Calculated properties

At the r²SCAN+rVV10 level, an unsaturated bond on a Ga atom bonded to three As atoms, close to the interface of HfO2 on GaAs(110) (1.0 Å into the GaAs from interface 2, the lower (110) face of GaAs against HfO2, total charge 0, reaction: Ga• + H2 → Ga-H + H) (remark: one path at one site in one model; not checked against measurements) shows a reaction energy at infinite separation of reactants and products of 1.54 eV. At the r²SCAN+rVV10 level, a Si dangling bond (backed by two Si and one O) near the interface of HfO2/SiO2 on Si(001) (0.6 Å into the Si from interface 1, the upper (001) face of Si against SiO2, total charge 0, reaction: Si• + HF → Si-F + H) (remark: one path at one site in one model; not checked against measurements) shows a reaction energy at infinite separation of reactants and products of -0.21 eV. According to r²SCAN+rVV10, a Si dangling bond (backed by two Si and one O) near the interface of SiO2 on Si(001) (model 3) (0.7 Å into the Si from interface 2, total charge 0, reaction: Si• + H2 → Si-H + H) (remark: one path at one site in one model; the same calculation in HSE06 missed its lab check) has a reaction energy at infinite separation of reactants and products of 1.27 eV.